crystal & space group & system & method & remark & result \\
\hline
Cs$_4$Mg$_3$H$_{10}$ & Cmce, orthorhombic & point defect V$_\text{H}$, 8f site at (0, 0.26, 0.35), in equilibrium with the host's decomposition products & r2SCAN with HSE06 band edges & - & defect formation energy with E$_F$ halfway between the VBM and CBM 0.00 eV \\
B2 MnNi & - & (100) face, Ni termination above Mn & DFT (r2SCAN) & - & electron work function 3.95 eV \\
BaCaMgSbP & Cmc21 & C on Sb's site & r2SCAN+rVV10 with HSE06 band edges & further charges may be stable & N$_{unpaired}$ (q = +2) 1; N$_{unpaired}$ (q = 0) 1; N$_{unpaired}$ (q = -1) 0.00 \\
Sr4Bi2O & I4/mmm & (103) surface, ending in half a plane of Sr over Bi, from the bulk band edges & r2SCAN+rVV10 & - & ionization potential 2.17 eV \\
BaZnSbF & P4/nmm, tetragonal & (102) face, ZnF termination above Sb & DFT (r2SCAN) & - & electron work function 3.26 eV \\
HfMo$_2$O$_8$ & P$\bar{3}$m1, trigonal & (0001) face, O termination above Mo, from the bulk band edges & hybrid DFT (HSE06) & - & E$_{vac}$ − E$_{CBM}$ 5.17 eV \\
6H-SiC & - & point defect C$_\text{i}$ & r2SCAN with HSE06 band edges & - & (+2/+1) thermodynamic transition level above the valence band edge 1.16 eV; (+2/+1) thermodynamic transition level below the conduction band edge 1.76 eV \\
NiPdO$_3$ & R$\bar{3}$, rhombohedral & (0001) face, Ni termination above 3 O & r2SCAN+U & - & magnetic moment within the atomic spheres of the uppermost Ni atoms 1.54 μB \\
HfO2 & Pca21 & La on Hf's site next to Zr on Hf's site & hybrid DFT (HSE06) & shallow levels aren't counted & min. stable charge state -1 e \\
Ba$_3$Al$_2$Ge$_2$ & Immm, orthorhombic & (001) face, Ba termination above Ge & DFT (r2SCAN) & - & surface formation energy 0.32 J/m2 \\
ZnSe & F-43m & Br migration by the interstitial mechanism, zinc-blende, charge +1 & hybrid DFT (HSE06) & - & 3D migration barrier 0.68 eV \\
Sm$_3$Ir & Pnma, orthorhombic & (010) face, Sm termination above SmIr & DFT (r2SCAN) & - & surface formation energy 0.91 J/m2 \\